Computed values

Compound  Symmetry  Theory  Lowest optical phonon at the zone centre (negative if imaginary) [cm⁻¹]
CdMg2S2Se  Cmc2_1, orthorhombic  PET-OMat-S (machine-learned potential)  50.69